Simulation summary

At the r2SCAN+rVV10 level, tetrakis(dimethylamido)hafnium adsorbed on a full inhibitor layer of benzoic acid (bound by PhCOOH → C7H5O2* + ½ H2; 2.0 per nm²) on pristine W(110) (1.48 nm² surface unit cell) (remark: not checked against measurements) shows an adsorption energy for molecular (undissociated) adsorption, negative if favorable of -0.91 eV.